- cubic Cd<sub>8</sub>Te<sub>7</sub>Se (space group #216): DFT-HSE06 calculated fundamental gap including spin–orbit effects 1.11 eV
- triclinic Sr<sub>10</sub>Mg<sub>5</sub>WMo<sub>4</sub>O<sub>30</sub> (space group #2): DFT-HSE06 calculated fundamental gap including spin–orbit effects 3.59 eV
- HgW6O18 (space group Pmc21): DFT-HSE06 calculated fundamental gap including spin–orbit effects 0.66 eV, ρ 7.27 g/cc, energy relative to the most stable decomposition products 28 meV per atom